{"compound": "cubic In2O3", "system": "P_{O} center, N↑ − N↓ equivalent to 1 μB at q = +2 and 0 μB at q = +1", "method": "DFT-r2SCAN", "remark": "it has rearranged away from the named sites; one charge is never the lowest (negative U)", "configuration-coordinate difference ΔQ between the q = +2 and q = +1 equilibrium geometries [amu^½ Å]": 2.44, "maximum displacement of any atom between the q = +2 and q = +1 geometries [Å]": 0.10}
{"compound": "gaseous InBr3(PMe3)", "system": "name: tribromo(trimethylphosphine)indium", "method": "ωB97M-V//ωB97X-D3(BJ)", "negative of the cation's reorganisation energy from the neutral geometry (cation fragments into a loose complex) [eV]": -0.82}